Calculations on TaWNb2Si4Sb4 (I4mm) with DFT-PBEsol yield a formation energy of -0.36 eV per atom.
With DFT-PBEsol, we obtain for Y2Zn2In (P4/mbm) (on the lattice of Y2Au2In) a calculated band gap of 0.00 eV.
Calculations on In8P3Sb5 (Cm) (Cm ordered phase, 54% dissimilar pairs) with hybrid DFT (HSE06) yield a calculated smallest direct gap of 0.325 eV.
Calculations on ZrPt4S7Se3 (P3m1) with r²SCAN+rVV10 (remark: doubtful: the gap is so narrow that the bands may be crossed or inverted) yield a calculated smallest direct gap of 0.892 eV.